Q: What does PBEsol give for FeCoPt$_{2}$B$_{2}$ (space group Fmm2, No. 42)?
A: The D$_{calc}$ is 13.72 g/cc, the mean distance to the closest neighbouring atom is 2.241 Å, the cell length a is 4.786 Å, the cell length b is 7.354 Å, the c lattice constant is 7.241 Å and the mean bond length between the Pt site and its 15 nearest neighbours is 2.638 Å.